First-principles data

1. Au2AgSn intermetallic in P-6m2, hexagonal, ε_biax = -1% in the (0001) plane: PBE computed band gap 0.0 eV
2. zinc-blende SiGe in F-43m: rVV10 computed band gap 0.6 eV; vs experimental value: Si0.5Ge0.5 (alloy, amorphous): optical gap = 1.43 eV (film, hydrogenated a-Si,Ge:H, about 50 at.% Ge, magnetron sputtered, Tauc plot)
3. GeSSe in P1: PBEsol computed band gap 1.7 eV
4. Al2PAs in P3m1, trigonal: PBE computed band gap 1.7 eV
5. Ti3SiO8 in C2/m, monoclinic, ε_biax = +1% in the (001) plane: HSEsol computed band gap 2.9 eV
6. sodium ferrate (Na2FeO4) in Cmcm, orthorhombic, ferromagnetic (001) planes stacked antiferromagnetically: HSE06 computed band gap 3.0 eV
7. lead cadmium arsenide (Pb2CdAs2) in Cmc2_1, orthorhombic, sheared by +3% between the [100] and [001] axes: PBE0@PBE computed band gap 1.2 eV
8. NaS in P-62m, at 6 GPa: LDA computed band gap 0.4 eV